| compound | case | functional | remark | result |
|---|---|---|---|---|
| O-site N with added H close to the a-SiO2/a-InGaZnO4 interface | at a depth of 6.3 Å in amorphous InGaZnO4 from interface 2 | HSE06 | one site in one model; shallow levels aren't counted; the passivant doesn't stay bonded at the defect; includes a wider rearrangement of the stack; a more oxidized form may be more stable | stable charge state at the VBM of amorphous InGaZnO4 6 e; q(EF = E_CBM), a-InGaZnO4 0.00 e |
| V_O + S near the interface of a-Al2O3 on a-InGaZnO4 | at a depth of 2.4 Å in amorphous InGaZnO4 from interface 1 | TASK | one site in one model; shallow levels aren't counted; the passivant doesn't stay bonded at the defect; includes a wider rearrangement of the stack; a more oxidized form may be more stable; a charge that is stable in HSE06 wasn't tried in r2SCAN | stable charge state at the VBM of amorphous InGaZnO4 6 e |